Crystal  Symmetry  Case  Functional  Remark  Formation energy [eV]
monoclinic Li₆SbAsO₈  P2  neutral vacant Li site (site 3 of 6), supercell size: 32 atoms, reference: pure elements  PBEsol  -  5.06
trigonal ordered In₀.₂₅Ga₀.₇₅Se  P3m1  neutral native In interstitial, -1% biaxial (0001) strain, 32-atom supercell, elemental reference states  rev-vdW-DF2  doubtful: it includes the strain energy of another functional's geometry  2.04
NaSb2  Fd-3m  neutral Na-on-Sb antisite, 48-atom cell, Sb-rich  PBEsol  doubtful: the cell's symmetry or starting geometry may have kept it from a lower structure  0.22
hcp metallic silver  -  neutral B interstitial, -0.75% biaxial (0001) strain, 36-atom supercell, elemental reference states  PBE  doubtful  2.19
trigonal Se  P3221  neutral Se vacancy, 27-atom cell, from the pure elements  PBEsol+D3  doubtful: it includes the strain energy of another functional's geometry  1.33
Heusler AlFe₂Mn  -  neutral Mn on the Al site, supercell size: 32 atoms, reference: pure elements  PBE  -  1.51
β-tungsten silicide  -  neutral H interstitial, W-rich environment, 27 atoms per supercell  PBEsol  doubtful: it includes the strain energy of another functional's geometry  1.90
trigonal AlInYN₃  P3m1  neutral vacant N site (next to 3 Al and 3 Y), supercell size: 24 atoms, reference: pure elements  r2SCAN  doubtful: it includes the strain energy of another functional's geometry  4.35
YScInN3  P3m1  neutral Y vacancy, 24-atom cell, from the pure elements  MS2  doubtful: it includes the strain energy of another functional's geometry  8.54
monoclinic ordered BiSbSe₁.₅Te₁.₅  Cm  neutral vacant Se site (site 2 of 3), supercell size: 30 atoms, reference: pure elements  PBE+D3  doubtful: it includes the strain energy of another functional's geometry  1.95
vacancy-ordered double perovskite rubidium hexabromostannate(IV)  -  neutral native Br interstitial, supercell size: 36 atoms, reference: pure elements  PBE  doubtful: the cell's symmetry or starting geometry may have kept it from a lower structure  1.80
2H-moly disulfide  P6₃/mmc  neutral vacant Mo site, Mo-rich chemical potentials, 24 atoms per supercell, biaxial ε_∥ = +1% in (0001)  MACE-MPA-0+D3(BJ) (machine-learned potential)  -  5.69
rhombohedral ZrHfCN  R3m  neutral O interstitial, supercell size: 28 atoms, reference: pure elements  SevenNet-l3i5 (machine-learned potential)  -  -0.86
orthorhombic ordered In₀.₅Ga₀.₅P₀.₅Sb₀.₅  Pmm2  neutral P on the Sb site, biaxially strained by -1.6% in the (001) plane (ordered-cell indices), supercell of 32 atoms, chemical potentials of the pure elements  LDA  doubtful: it includes the strain energy of another functional's geometry  -0.08
trigonal NbTaN  P3m1  neutral H interstitial, supercell size: 27 atoms, reference: pure elements  LDA  doubtful: it includes the strain energy of another functional's geometry  -0.20
AlSb  P3m1  neutral Al vacancy, under +0.8% of biaxial strain in the (0001) plane, 36-atom cell, Al-rich  PBEsol  -  2.52
tetragonal AlRu₂Nb  P4/mmm  neutral vacant Ru site, supercell size: 32 atoms, reference: pure elements  MACE-MPA-0 (machine-learned potential)  -  2.21
orthorhombic GeSi₂N₄  Imma  neutral vacant Ge site, supercell size: 28 atoms, reference: pure elements  PET-OMat-S+D3(BJ) (machine-learned potential)  -  6.85
trigonal ordered VS₁.₅Te₀.₅  P3m1  neutral S on the Te site, supercell size: 24 atoms, reference: pure elements  PET-OMat-S (machine-learned potential)  doubtful: it includes the strain energy of another functional's geometry  -1.43
trigonal ordered Sn₀.₅Ge₀.₅S₂  P3m1  neutral vacant Sn site, supercell size: 24 atoms, reference: pure elements  r²SCAN+D3(BJ)  -  3.79
orthorhombic ordered In₀.₅Ga₀.₅P₀.₇₅As₀.₂₅  Pmm2  neutral vacant In site (next to 2 As and 2 P), supercell size: 32 atoms, reference: pure elements  LDA  doubtful: it includes the strain energy of another functional's geometry  3.61
Mo4SSe7  P3m1  neutral Se-on-Mo antisite (site 1 of 4), 36-atom cell, from the pure elements  MACE-MPA-0+D3(BJ) (machine-learned potential)  -  4.17
monoclinic SnGeSiN₄  Pm  neutral vacant N site (site 3 of 8), supercell size: 28 atoms, reference: pure elements  PBE  -  4.55
Bi13O20  I23  neutral O vacancy (3-fold site), 33-atom cell, Bi-rich  r2SCAN  -  0.63
triclinic SnCuF₆  P1̄  neutral vacant F site (site 3 of 3), supercell size: 32 atoms, reference: pure elements  SevenNet-l3i5 (machine-learned potential)  -  2.99
hexagonal ordered AlSe₀.₅S₀.₅  P6̄m2  neutral Se on the S site, supercell size: 32 atoms, reference: pure elements  r²SCAN+rVV10  doubtful: it includes the strain energy of another functional's geometry  0.43
monoclinic ordered In₀.₅Ga₀.₂₅Al₀.₂₅P  Cm  neutral P on the Ga site (site 1 of 2), supercell size: 32 atoms, reference: pure elements  MACE-MPA-0 (machine-learned potential)  -  2.04
rhombohedral ordered Ta₀.₅Nb₀.₅W₂.₅Mo₀.₅  R3m  neutral W on the Ta site, supercell size: 32 atoms, reference: pure elements  rVV10  doubtful: it includes the strain energy of another functional's geometry  0.07
rhombohedral ordered InP₀.₂₅As₀.₂₅Sb₀.₅  R3m  neutral vacant As site, supercell size: 32 atoms, reference: pure elements  LDA  doubtful: it includes the strain energy of another functional's geometry  2.33
trigonal WMoInCsO₈  P3m1  neutral vacant O site (site 4 of 4), supercell size: 36 atoms, reference: pure elements  r²SCAN+rVV10  doubtful: it includes the strain energy of another functional's geometry  4.64
A15 triniobium germanide  -  neutral vacant Ge site, Nb-rich environment, 32 atoms per supercell  PET-MAD-S 1.6 (machine-learned potential)  -  2.89
tetragonal NiCoHfSi₂  I4̄m2  neutral vacant Hf site, supercell size: 25 atoms, reference: pure elements  PBE  doubtful: it includes the strain energy of another functional's geometry  3.69